Calculations on a C atom (bonded to 3 H and C; one of 4 alike) of intact adsorbed Hf(OEt)4 on silanol-terminated SiO<sub>2</sub> (α-cristobalite, (101) face) with 4.9 single ≡Si–OH sites per nm² (coverage 0.61 per nm²) with r2SCAN ΔSCF on r2SCAN+rVV10 geometries (remark: its lab check passed, but had no case like this; at best metastable, as a reacted form is lower) yield a C 1s core-level binding energy (CLBE, from the surface's pre-adsorption vacuum level, aligned to one measured peak) of 290.11 eV. With RPBE ΔSCF on r2SCAN+rVV10 geometries, we obtain for a C atom (bonded to 3 H and N; one of 8 alike) of intact adsorbed Hf(NMe2)4 on clean Ru(0001) surface (coverage 0.99 per nm²) (remark: its lab check passed, but had no case like this) a C 1s core-electron binding energy (CEBE) from E<sub>F</sub> on a scale anchored to one measured line of 285.44 eV.